Simulation summary

Ga$_7$Cu$_5$Sc in Cm, point defect Si$_\text{Ga}$ (next to 4 Cu, 9 Ga and 1 Sc), 1 in 14 | r2SCAN+SOC | mean density of states in a window of roughly ±0.4 eV centred on E$_F$ 0.247 states/eV per atom
Mg6Pt5Au in P2/m, Ag substituting for Mg (next to 2 Au, 4 Mg and 6 Pt), 1 in 12 | SOGGA11 | mean density of states in a window of roughly ±0.4 eV centred on E$_F$ 0.231 states/eV per atom
ordered W$_{0.5}$Mo$_{1.5}$N in P$\bar{4}$m2, neutral point defect Vac$_\text{N}$ (next to 2 Mo and 4 W), 24-atom cell | HSE12s | mean density of states in a window of roughly ±0.4 eV centred on E$_F$ 0.478 states/eV per atom
Heusler AlCo$_2$Ti, vanadium-on-Co substitution, 1 in 16 | DFT (PBEsol) | mean density of states in a window of roughly ±0.4 eV centred on E$_F$ 0.668 states/eV per atom | spin polarisation in the vicinity of the Fermi level 12.35 % | net spin magnetization integrated over the cell 9.418 Bohr magnetons | maximum local spin moment 1.675 Bohr magnetons
TaSe2 in P-6m2, Ti substituting for Ta (site 2 of 3), 1 in 16 | HISS (remark: doubtful: the cells may differ in a second way, such as a distortion that only some of them made, so their differences needn't come from the stated change) | mean density of states in a window of roughly ±0.4 eV centred on E$_F$ 0.371 states/eV per atom
AlCu$_2$Pt in I$\bar{4}$m2, neutral point defect Cu$_\text{Pt}$, 32-atom cell | r2SCAN+SOC | mean density of states in a window of roughly ±0.4 eV centred on E$_F$ 0.336 states/eV per atom
RhSc$_6$As$_2$ in P31m | hybrid DFT (HSE06) | mean density of states in a window of roughly ±0.4 eV centred on E$_F$ 0.769 states/eV per atom
Np$_4$SO$_3$ in Pm$\bar{3}$m, point defect Ta$_\text{Np}$ (next to 4 O and 2 S), 12.5% Ta | DFT (r2SCAN) (remark: doubtful) | mean density of states in a window of roughly ±0.4 eV centred on E$_F$ 0.717 states/eV per atom | spin polarisation in the vicinity of the Fermi level 46.48 %
V$_3$Ti$_7$Si$_6$ in P$\bar{6}$2m | DFT (PBEsol) | mean density of states in a window of roughly ±0.4 eV centred on E$_F$ 0.862 states/eV per atom | spin polarisation in the vicinity of the Fermi level 4.43 % | maximum local spin moment 0.377 Bohr magnetons
AlAuLu in P31m | BEEF-vdW | mean density of states in a window of roughly ±0.4 eV centred on E$_F$ 0.489 states/eV per atom
PdAg$_3$PtNb in Pm | DFT (PBEsol) | mean density of states in a window of roughly ±0.4 eV centred on E$_F$ 0.646 states/eV per atom | G$_H$ 50.28 GPa | VRH Young's modulus 137.3 GPa | energy of mixing ΔE$_{mix}$ (reference states: NbPtPd$_4$ and NbPtAg$_4$, both in space group Cmmm) -20.69 meV atom⁻¹ | Poisson's ratio (Hill) 0.366 | speed of sound (longitudinal, polycrystalline) 4.374 km s⁻¹
AgPdBaSb$_2$ in P4/nmm, neutral point defect Vac$_\text{Ba}$, 30-atom cell | DFT (r2SCAN) | mean density of states in a window of roughly ±0.4 eV centred on E$_F$ 0.410 states/eV per atom
NbS (niobium(II) sulfide) in P3m1, point defect Ag$_\text{Nb}$, 1 in 18 | vdW-DF3-opt2 | mean density of states in a window of roughly ±0.4 eV centred on E$_F$ 0.578 states/eV per atom
V2TiMoO8 in Immm, N substituting for O (next to 1 Mo, 1 Ti and 1 V), 1 in 24 | DFT (r2SCAN) | mean density of states in a window of roughly ±0.4 eV centred on E$_F$ 0.320 states/eV per atom | spin polarisation in the vicinity of the Fermi level 97.13 % | net spin magnetization integrated over the cell 11 Bohr magnetons | maximum local spin moment 1.345 Bohr magnetons
Al$_2$Ag$_3$La in P6/mmm, point defect Pb$_\text{Al}$, 1 in 12 | DFT (PBEsol) | mean density of states in a window of roughly ±0.4 eV centred on E$_F$ 0.582 states/eV per atom
Zn$_6$Pt$_5$Rh in P2/m, neutral point defect Vac$_\text{Zn}$ (next to 7 Pt, 1 Rh and 4 Zn), 24-atom cell | DFT (r2SCAN) | mean density of states in a window of roughly ±0.4 eV centred on E$_F$ 0.312 states/eV per atom
ordered Zr$_{0.5}$Ti$_{0.5}$Ge$_{0.5}$Si$_{1.5}$ in C222$_1$ | DFT (PBEsol) | mean density of states in a window of roughly ±0.4 eV centred on E$_F$ 0.376 states/eV per atom
Ti$_4$TaC$_5$ in I4/m, point defect F$_\text{C}$ (next to 2 Ta and 4 Ti), 1 in 15 | DFT (PBEsol) | mean density of states in a window of roughly ±0.4 eV centred on E$_F$ 0.256 states/eV per atom
Ga$_6$IrRuBa$_2$ in Fm$\bar{3}$m, point defect Ni$_\text{Ru}$, 1 in 4 | HISS | mean density of states in a window of roughly ±0.4 eV centred on E$_F$ 0.241 states/eV per atom
RhPdSe$_3$ in R$\bar{3}$ | DFT (r2SCAN) | mean density of states in a window of roughly ±0.4 eV centred on E$_F$ 0.522 states/eV per atom
IrTi$_2$Ge$_2$ in P4/mnc | r2SCAN+SOC | mean density of states in a window of roughly ±0.4 eV centred on E$_F$ 0.644 states/eV per atom
BiPd$_2$Te$_3$ in P$\bar{3}$m1, point defect As$_\text{Bi}$, 1 in 6 | r2SCAN+rVV10 | mean density of states in a window of roughly ±0.4 eV centred on E$_F$ 0.450 states/eV per atom
hexagonal hafnium diboride, point defect Fe$_\text{Hf}$, 1 in 8 | SCAN (remark: doubtful: the run may have ended in a false, metastable or unconverged electronic or spin state) | mean density of states in a window of roughly ±0.4 eV centred on E$_F$ 0.269 states/eV per atom | net spin magnetization integrated over the cell 0.000 Bohr magnetons | maximum local spin moment 0.000 Bohr magnetons
C40 titanium disilicide, point defect Cd$_\text{Si}$, 16.7% Cd | r2SCAN+SOC | mean density of states in a window of roughly ±0.4 eV centred on E$_F$ 0.607 states/eV per atom